Computed values

formula  space group  system  theory  remark  workfunction [eV]
Ti3InN  C2/m  (100) surface, 17.7 Å film  SCAN+rVV10  -  4.01
CrMnSe4  -  neutral Mn-on-Cr antisite in a sheet, 36-atom cell  HSE  doubtful: this k-mesh is coarse for a metal  5.93
W2MoGe2Si4  No. 107  (1 1 0) face, 4.6 Å film  r²SCAN  -  4.48
OsGa2  No. 70  (0 0 1) face, 6.5 Å film  HSE  doubtful: the k-mesh, or the interpolation on it, may be too coarse  4.70
IrRh4Al5  No. 123  (1 1 0) face, 8.4 Å film  TASK  -  4.69
Zr2N  No. 141  (0 0 1) face, 11.9 Å film  GGA-PBEsol  -  3.26
WPd4  -  thin film exposing the (001) face, about 8 Å thick, with Pt for the outermost Pd  rev-vdW-DF2  -  5.58
Pd2AsSe  No. 14  (0 0 1) face, 11.4 Å film  AM05  -  4.82